{"compound": "CH2CH(CH2)O* dissociation to CH2CHCH2* + O* at the (321) surface of molybdenum", "method": "RPBE//rev-vdW-DF2", "remark": "not checked against measurements", "energy of reaction with all species adsorbed separately [eV]": -1.76}
{"compound": "the fcc Al(111) / about 10 Å of melt-quenched TiN / fcc Al(111) junction", "system": "the lowest in energy of 3 small samples, listed from the bottom up, close-packed rows parallel, the two leads aligned", "method": "r²SCAN + Landauer transport", "remark": "this method missed its lab check on sharp joins of pure metals; a learned potential made the glass; the film has reacted with the leads", "specific resistance (resistance × area) [fΩ m²]": 3.80, "mean electron reflectivity [%]": 84.2, "Landauer conductance per unit area [×10¹⁵ S/m²]": 0.2213}
{"compound": "O-deficient orthorhombic Pca2_1 HfO2 with uncompensated vacancies on 3.12% of the O sites", "system": "(111) film at -2% biaxial strain, Hf32O62 cell", "method": "DFT (LDA)", "remark": "not checked against measurements", "⟨ε^S⟩, static relative permittivity": 20.5, "through-thickness static dielectric constant at fixed strain": 21.6, "mean high-frequency relative permittivity": 5.58, "κ along the long axis a (static, fixed strain)": 18.6, "static dielectric constant along b at fixed strain": 22.3, "static dielectric constant along the polar c axis at fixed strain": 20.6}
{"compound": "amorphous SiO2 with 4.1 OH/nm²", "system": "reaction O-H* + Ru(EtCp)(NC4H4) → O-Ru(EtCp)* + pyrrole (Ru(EtCp)(NC4H4) = (ethylcyclopentadienyl)(pyrrolyl)ruthenium) at a full inhibitor layer of acetic acid (bound by AcOH + OH* → C2H3O2* + H2O; 3.4 per nm²), less one molecule per cell,, 1.45 nm² cell, gas at 10 Pa", "method": "transition-state theory on r²SCAN+rVV10", "remark": "not checked against measurements; one patch of a glass that a learned potential made; the slab has a lower form; with estimated vibrations", "log10 of the first-order rate constant for desorption of the gaseous product in s⁻¹ at 250 °C": 12.7, "log10 of the fraction of impinging molecules that react at 250 °C": -10.3}
{"compound": "wurtzite AlN with In on 16.7% of the cation sites", "system": "stress-free, one quasi-random Al40In8N48 cell, uniform polarization reversal through the layered hexagonal structure", "method": "r²SCAN+rVV10", "remark": "not checked against measurements", "polarization reversal barrier [meV per formula unit]": 312.3, "energy difference between the reversed and initial states at fixed dopant positions [meV per formula unit]": 0.3, "Psp (half the switching charge along c) [μC/cm²]": 130.4}
{"compound": "S replacing W at the coincidence heterointerface of the tetragonal polymorph of WSi2, (110) face, and the N-terminated (111) face of TiN", "system": "substituting for W 0.7 Å from the interface plane, one solute atom per 0.71 nm², matched at 4:9 surface cells, rotated by 0.2°, TiN strained by 1.2% and 0.4%", "method": "DFT-r2SCAN", "remark": "not checked against measurements; an idealized interface, with no sites tried inside the TiN; the solute relaxes over 1 Å off that site", "E_seg relative to a substitutional site in bulk WSi2 (negative if bound) [eV]": -3.69}
{"compound": "oxygen vacancy (V_O) close to the interface between amorphous HfO2 and amorphous Al2O3", "system": "1.9 Å into the amorphous HfO2 from interface 1, total charge +2, reaction: H in the O vacancy + H on a nearby anion → the vacancy + H2", "method": "DFT-HSE06", "remark": "one path at one site in one model; not checked against measurements", "reverse energy barrier [eV]": 2.50}
{"compound": "bare Ag(111)", "system": "ordered monolayer of the phosphonic acid C10H6F17O3P (R-PO(OH)2 → RPO3H* + ½ H2, R = 1H,1H,2H,2H-perfluorodecyl), 3.47 molecules per nm², 1 per cell", "method": "rev-vdW-DF2", "remark": "not checked against measurements", "ΔE_rxn per molecule (vs uncoated surface + gas, negative if favourable) [eV]": -1.71, "ΔE_rxn per unit area (vs uncoated surface + gas, negative if exothermic) [eV/nm²]": -5.9, "bare-surface work function Φ0 [eV]": 4.81}
{"compound": "AlSb", "system": "arsenic-for-aluminum substitution (As(Al)), neutral", "method": "DFT-PBEsol", "remark": "from a small supercell, whose images affect the defect strongly", "on-site IFC of As (softest axis) [eV/Å²]": 6.9, "As self-force constant in the principal direction of intermediate stiffness [eV/Å²]": 7.1, "on-site force constant of As along the stiffest direction [eV/Å²]": 7.3}
{"compound": "Hf0.5Zr0.5O2 in the tetragonal P42/nmc structure with Y replacing 12.5% of the cations, charge-balanced by vacancies on 3.12% of the O sites", "system": "stress-free, one quasi-random Hf14Zr14Y4O62 cell", "method": "HSE06 on r²SCAN+rVV10 geometries", "remark": "not checked against measurements", "HOMO offset relative to the polar orthorhombic Pca2_1 phase, with levels aligned at the anions [eV]": -0.08, "conduction band edge relative to that of the polar Pca21 phase, with levels aligned at the anions [eV]": 0.27}
{"compound": "Si dangling bond (backed by two O and one Si) with added H near the interface of SiO2 on Si(001) (model 2)", "system": "0.9 Å into the amorphous SiO2 from interface 1", "method": "DFT-r2SCAN", "remark": "one site in one model; shallow levels aren't counted; a lower structure may be missing", "most stable charge state over the full Si bandgap [e]": 0.00}
{"compound": "loss of one H atom from adsorbed CH3NH2 to the Co/Si-terminated CoSi2(110) surface, leaving CH3NH* and H*", "method": "harmonic transition-state theory on optB88-vdW//rev-vdW-DF2", "remark": "the same calculation in rev-vdW-DF2 missed its lab check on barriers", "log10 of the rate constant of the forward reaction in s⁻¹ at 200 °C": 3.8, "log10 of the rate constant of the forward reaction in s⁻¹ at 300 °C": 5.4, "log10 of the rate constant of the forward reaction in s⁻¹ at 400 °C": 6.5, "log10 of the reverse rate constant in s⁻¹ at 300 °C, per site at unit coverages": 1.9, "reactive sticking coefficient at 300 °C (log10)": -1.3}